Ca6Zn5Sn (Immm), (100) surface, 7.7 Å film; DFT-PBEsol; DOS within ~0.2 eV of EF: 0.751 states/eV per atom